First-principles data

When Al8BC5 [R-3m] (+1.6% uniaxial strain along [0001]) is calculated with vdW-DF-C09, the computed band gap is 0.0 eV.
We ran r2SCAN on AlGa2Sb3 [P3m1] and found that its computed band gap is 0.6 eV.